First-principles data

Q: What does HSE06 ΔSCF on r²SCAN geometries give for a F dopant on an O site neighboring a Li dopant on a Zn site in ZnO (charge 0, atom: Li with 3 O at 1.92 to 1.93 Å and 1 F at 2.12 Å, part of the defect) (remark: such values missed their lab check, which had only other elements)?
A: The core-level Li 1s binding-energy shift (relative to Li on Zn's site at charge -1) is 0.95 eV.

Task: estimate the PBEsol ΔSCF on r²SCAN geometries result for B on Si's site next to interstitial Li in diamond cubic Si (Fd-3m) (charge 0, atom: Li with 1 B at 2.20 Å and 9 Si at 2.44 to 2.80 Å, part of the defect) (remark: such values missed their lab check, which had only other elements; one k-point can split like atoms by about 0.3 eV).
Answer: core-level Li 1s binding-energy shift (relative to interstitial Li at charge +1) -0.59 eV

Q: What does PBEsol ΔSCF on r²SCAN geometries give for a Li dopant on a Zn site neighboring an interstitial H atom in ZnGaInO$_{4}$ (P2/m, monoclinic) (Ga and Zn ordered in rows, charge 0, atom: Li with 1 H at 1.82 Å and 5 O at 1.89 to 2.19 Å, part of the defect) (remark: such values missed their lab check, which had only other elements)?
A: The core-level Li 1s binding-energy shift (relative to Li on Zn's site at charge -1) is 0.72 eV.

Task: estimate the PBEsol ΔSCF on r²SCAN geometries result for an interstitial Li atom in GaN (charge +1, atom: Li with 3 N at 1.95 Å and 6 Ga at 2.32 to 2.40 Å, part of the defect) (remark: such values missed their lab check, which had only other elements).
Answer: core-level Li 1s binding-energy shift (relative to Li on Ga's site at charge -2) 3.73 eV